{"compound": "InNbO4", "space_group": "Cmmm", "system": "+1.2% biaxial strain in the (010) plane", "method": "PET-OMat-S (machine-learned potential)", "energy relative to the unstrained structure [meV/atom]": 5.604, "⟨σ_∥⟩ (tension positive) [GPa]": 5.645}
{"compound": "cubic tin(IV) sulfide", "space_group": "Fd-3m", "system": "(001)-plane biaxial strain: +2.25%", "method": "PET-OMat-S (machine-learned potential)", "energy relative to the unstrained structure [meV/atom]": 4.647, "⟨σ_∥⟩ (tension positive) [GPa]": 1.291}
{"compound": "monoclinic Ga6PAs2Sb3", "space_group": "Pm", "system": "uniaxial strain ∥ [001]: -1.5%", "method": "GGA-PBE", "energy relative to the unstrained structure [meV/atom]": 1.876, "uniaxial stress σ (positive in tension) [GPa]": -1.438}
{"compound": "HfPtSe4", "space_group": "P2/m", "system": "+3% biaxial strain in the (100) plane", "method": "PET-OMat-S+D3(BJ) (machine-learned potential)", "energy relative to the unstrained structure [meV/atom]": 13.35, "⟨σ_∥⟩ (tension positive) [GPa]": 3.051}
{"compound": "monoclinic OsSbSe", "space_group": "P2_1/c", "system": "+2.4% (001) biaxial strain, out-of-plane dimension fixed", "method": "CHGNet 0.3.0 (machine-learned potential)", "energy relative to the unstrained structure [meV/atom]": 16.74, "⟨σ_∥⟩ (tension positive) [GPa]": 5.214}
{"compound": "MnP-type nickel monosilicide", "system": "uniaxial strain ∥ [010]: -1%", "method": "SevenNet-0 (machine-learned potential)", "energy relative to the unstrained structure [meV/atom]": 0.090, "uniaxial stress σ (positive in tension) [GPa]": -0.212}
{"compound": "cubic BaTaO3", "space_group": "Pm-3m", "system": "(111)-plane biaxial strain: +2%", "method": "MACE-MPA-0 (machine-learned potential)", "energy relative to the unstrained structure [meV/atom]": 8.099, "⟨σ_∥⟩ (tension positive) [GPa]": 4.607}
{"compound": "monoclinic ordered Ga0.5Al0.5P", "space_group": "Cm", "system": "(010)-plane biaxial strain: +1%", "method": "MACE-MPA-0 (machine-learned potential)", "energy relative to the unstrained structure [meV/atom]": 2.178, "⟨σ_∥⟩ (tension positive) [GPa]": 1.682}